First-principles data

According to HSE, Ag2In2SSeTe2 (P1) has a lowest zone-centre optic mode frequency (negative when imaginary) of 32.10 1/cm.

According to LDA, lead(II) metasilicate (Pm-3m) ((001) in-plane biaxial strain of -4.5%) has a lowest zone-centre optic mode frequency (negative when imaginary) of -246.9 1/cm, an average high-frequency dielectric constant of 6.000, a long-wavelength index of refraction (isotropic average) of 2.450 and a birefringence n∥ − n⊥ relative to the optic axis of -0.068. When unstrained PbSiO3 (alamosite, P2/c) is measured, the size of the birefringence is 0.021 (single crystal, at 589 nm). When unstrained PbSiO3 (monoclinic) is measured, the refractive index is 1.961 (at 589 nm, single value).

According to PET-MAD-S 1.6 (machine-learned potential), PbZnSSe (P63mc) has a lowest zone-centre optic mode frequency (negative when imaginary) of -41.04 1/cm.

At the r²SCAN level, Ni5Ta (Cmmm) shows a lowest zone-centre optic mode frequency (negative when imaginary) of 150.5 1/cm.

According to rVV10, MgPbS2 (P6_3mc) has a lowest zone-centre optic mode frequency (negative when imaginary) of 19.31 1/cm.

According to GGA-PBEsol, Co2GaY3 (P4/mmm) (-2.25% biaxial strain parallel to (001), zero out-of-plane strain) has a lowest zone-centre optic mode frequency (negative when imaginary) of 71.68 1/cm.

At the GGA-PBEsol level, BaPt2Cu3 (P6/mmm) shows a lowest zone-centre optic mode frequency (negative when imaginary) of 60.06 1/cm, an e-ph resistivity at 300 K (I ∥ ab) of 20.66 micro-ohm cm, a phonon contribution to the c-axis resistivity at 300 K of 11.06 micro-ohm cm, a λ of 0.286 and a 300 K electron mean free path of 10.90 nm.

At the r²SCAN level, AgHI2 (I4/mcm) shows a lowest zone-centre optic mode frequency (negative when imaginary) of -51.20 1/cm, an average high-frequency dielectric constant of 5.952 and a long-wavelength index of refraction (isotropic average) of 2.440.